Calculated properties

Within GGA-PBEsol, a neutral As-on-P antisite defect in GaAlPAs (space group Pmm2) (32-atom cell) is found to have a mean radial shift ⟨Δr⟩ of the defect's first neighbours (negative if inward) of 0.067 Å and a displacement d$_{max}$ of the most displaced host atom of 0.069 Å.

Within PBE+D3(BJ), a neutral In-on-Ga antisite defect (site 1 of 3) in InGa$_3$SeS$_3$ (space group P3m1) (32-atom cell) is found to have a mean radial shift ⟨Δr⟩ of the defect's first neighbours (negative if inward) of 0.125 Å and a displacement d$_{max}$ of the most displaced host atom of 0.144 Å.

Within GGA-PBEsol, a neutral vacant O site in ilmenite-type MnNiO$_3$ (space group R$\bar{3}$) (40-atom cell) is found to have a mean radial shift ⟨Δr⟩ of the defect's first neighbours (negative if inward) of -0.003 Å and a displacement d$_{max}$ of the most displaced host atom of 0.073 Å.

A neutral C-on-N antisite (next to 3 Nb and 3 Ta) in TaNbCN (space group P3m1) (32-atom cell) was studied in GGA-PBEsol, where its mean radial shift ⟨Δr⟩ of the defect's first neighbours (negative if inward) equals -0.022 Å and its displacement d$_{max}$ of the most displaced host atom equals 0.042 Å.

A neutral vacant Mo site (site 1 of 2) in TiMoN$_2$ (space group P3m1) (32-atom cell) was studied in GGA-PBE, where its mean radial shift ⟨Δr⟩ of the defect's first neighbours (negative if inward) equals 0.086 Å and its displacement d$_{max}$ of the most displaced host atom equals 0.272 Å.

Within GGA-PBEsol, a neutral vacant Cd site in CdHgTe$_2$ (space group P3m1) (36-atom cell) is found to have a mean radial shift ⟨Δr⟩ of the defect's first neighbours (negative if inward) of -0.295 Å and a displacement d$_{max}$ of the most displaced host atom of 0.322 Å.

Within GGA-PBEsol, a neutral vacant Nb site in TaNb$_2$N$_3$ (space group R32) (under -1% of biaxial strain in the (0001) plane, 24-atom cell) is found to have a mean radial shift ⟨Δr⟩ of the defect's first neighbours (negative if inward) of 0.099 Å and a displacement d$_{max}$ of the most displaced host atom of 0.101 Å.

Within PBE+D3(BJ), a neutral vacant Se site (site 5 of 5) in Nb$_2$Mo$_2$Se$_5$Te$_3$ (space group Pm) (24-atom cell) is found to have a mean radial shift ⟨Δr⟩ of the defect's first neighbours (negative if inward) of 0.164 Å and a displacement d$_{max}$ of the most displaced host atom of 0.213 Å.